{"formula": "Na3Ag3As2", "sg": "R-3m", "xc": "MACE-MPA-0 (machine-learned potential)", "bulk modulus [GPa]": 31}
{"formula": "GeSiC2", "sg": "R3m, #160", "xc": "DFT-HSE06", "calculated band gap [eV]": 0.00}
{"formula": "Ru7RhNi2", "sg": "P3m1, #156", "xc": "v2-sregTM", "density of states within about 0.2 eV of the Fermi level [states/eV per atom]": 0.973}
{"formula": "Zr2GaB", "sg": "R-3m, #166", "xc": "DFT-HSE06", "remark": "without LO-TO splitting", "highest zone-center phonon frequency [cm⁻¹]": 507}